Calculated properties

We ran r²SCAN+rVV10 on a free-standing (100) film of 6 cation layers cut from non-polar orthorhombic (Pbcn) ZrO2 (indexed on a 5.0 × 5.6 × 5.2 Å cell, with 1 × (O replaced by NH) on each face per 29 Å² cell) (remark: not checked against measurements) and found that its energy of the uncleaved crystal above the bulk monoclinic phase (space group P21/c) is 142.5 meV per cation. We ran PBEsol on r²SCAN+rVV10 geometries on a free-standing (111) film of 5 cation layers cut from cubic (Fm-3m) HfO2 (with 2 × (O replaced by 2 F) on each face per 44 Å² cell) (remark: not checked against measurements) and found that its energy of the uncleaved crystal above the bulk monoclinic phase (space group P21/c) is 203.4 meV per cation.